Simulation summary

- BiGaO3 (Cm): LDA theoretical Eg 2.1 eV
- tetragonal BaAu2Si2 (I4/mmm): optPBE-vdW bulk modulus B0 74 GPa
- monoclinic CuCo3Pt2 (P2/m): PBEsol D(E) averaged from about 0.2 eV below to about 0.2 eV above EF 1.168 states/eV per atom, DOS spin polarization near EF -65.83 %, modulus of rigidity (Hill average) 108.1 GPa, isotropic Young's modulus in the Voigt–Reuss–Hill (VRH) scheme 280.2 GPa, largest local spin magnetic moment μ_spin 1.786 μB, Poisson's ratio (Voigt–Reuss–Hill average) 0.297
- monoclinic Al4PAsSb2 (Cm): MACE-MPA-0 (machine-learned potential) volume per atom 26 A^3/atom
- rhombohedral Pb4Se3Te (R-3m): PBEsol ΔHf -0.5 eV/atom
- trigonal CoIr5Ni3 (P31m): r2SCAN theoretical density 17.16 g/cm^3, avg. NN distance rNN 2.558 angstrom, lattice constant a 4.588 angstrom, lattice constant c 6.349 angstrom, mean bond length at the Ir site for 12-fold coordination 2.642 angstrom, mean bond length at the Co site for 12-fold coordination 2.628 angstrom
- Cs2LiIrBr6 (P-3m1): rev-vdW-DF2 (remark: without LO-TO splitting) highest optical phonon frequency at Γ 290 cm⁻¹
- rhombohedral BaLaNO (R3m): PBEsol+D4 (remark: doubtful) static dielectric constant ε0 80
- Hg4BeSe2Te3 (Imm2): HSE06 theoretical Eg 0.2 eV
- rhombohedral BiGeSbSe4 (R3m): LDA (remark: doubtful: the gap is so narrow that the bands may be inverted) mh* (harmonic average over directions) 0.368 m0
- cubic CaIn2O4 (calcium indate) (Fd-3m): MGGAC (remark: doubtful) mh* (harmonic average over directions) 1.838 m0
- Ti4S2Se5Te (P3m1): BEEF-vdW ΔHf -1.1 eV/atom
- tetragonal Ta2VC2Si (I4mm): r²SCAN+SOC volume per atom 13 A^3/atom
- 6H-zinc sulfide, at 4.5 gigapascals: HSE06 theoretical lowest direct band-gap energy E_dir 3.572 eV; vs lab value: ZnS (6H, P63mc) at ambient pressure: band gap 3.84 eV
- trigonal LiRhS2 (P-3m1): r²SCAN+D3(BJ)-ATM (remark: doubtful) static dielectric constant ε0 16
- rhombohedral BaBi2B2O7 (R32): PBEsol theoretical density 6.656 g/cm^3, avg. NN distance rNN 1.686 angstrom, lattice constant a 5.123 angstrom, lattice constant c 22.68 angstrom, average distance from the Bi site to its 3 nearest neighbors 2.083 angstrom
- monoclinic CdMg4S2Te3 (Cm): r2SCAN (remark: doubtful) mh* (harmonic average over directions) 0.668 m0
- tetragonal Ir2InSn (P4/mmm): PET-OMAD-S (machine-learned potential) lowest ω_opt(Γ) (< 0 if imaginary) 65.11 cm⁻¹
- stannite Cu2ZnGeTe4, ε_[100] = -0.75%, uniaxial: PET-MAD-S 1.6 (machine-learned potential) lowest ω_opt(Γ) (< 0 if imaginary) 59.65 cm⁻¹
- rhombohedral CdSn2As2 (R-3m), strained +4.5% in shear between [11-20] and [1-100]: TM D(E) averaged from about 0.2 eV below to about 0.2 eV above EF 0.288 states/eV per atom
- cubic Pt7Ag (Fm-3m), lattice parameters set to Pt7Ni values: PET-OMat-S (machine-learned potential) lowest ω_opt(Γ) (< 0 if imaginary) 84.91 cm⁻¹
- ScGa2Al2N5 (R3m), -1% biaxial strain in the (0001) plane: HSE12 theoretical lowest direct band-gap energy E_dir 4.303 eV, strain energy per atom 3.208 meV atom⁻¹, mean in-plane normal stress in the tension-positive convention -4.542 GPa
- zinc-blende beryllium selenide (F-43m), -1.2% (111) biaxial strain: HSE06 theoretical lowest direct band-gap energy E_dir 5.530 eV, strain energy per atom 3.206 meV atom⁻¹, mean in-plane normal stress in the tension-positive convention -2.480 GPa; vs lab value: unstrained BeSe (zincblende, F-43m): smallest direct gap 5.5 eV (direct gap at zone centre)
- orthorhombic Ca2Au (Cmce), ε_[100] = -1%, uniaxial: r2SCAN largest Ca–ligand distance in the first coordination shell 2.952 angstrom